Computed values

NiPdPt2O6 (Cmmm) / r²SCAN+U / net magnetization: 0.00 μB/atom
Ga4Co5Fe7 (P-43m) / PBE / mean atomic volume: 11.7 Å^3/atom
Al3Mn2Sc (Pmmm) / r2SCAN / shear modulus: 59 GPa / Young's modulus E: 144 GPa
HgCuSc2 (Fm-3m) / r2SCAN / heat of formation: -0.35 eV per atom
RuAgO3 (R-3c) / r²SCAN+rVV10 / theoretical density: 6.82 g/cm3 / energy relative to the most stable decomposition products: -8 meV/atom / cohesive energy (E_coh): 4.51 eV per atom
Al3Co8Mn5 (C2/m) / r2SCAN (remark: the magnetic order is undecided) / net magnetization: 0.00 μB/atom
Ni16Mn6Si7 (Fm-3m) / r²SCAN+rVV10 (remark: the magnetic order is undecided) / net magnetization: 0.89 μB/atom
NaMnInS3 (P21) / r2SCAN / largest atom-resolved magnetic moment: 4.15 Bohr magnetons / volume magnetization μ0M: 0.00 T / energy of the lowest non-ferromagnetic order relative to the ferromagnetic state: -47 meV per magnetic atom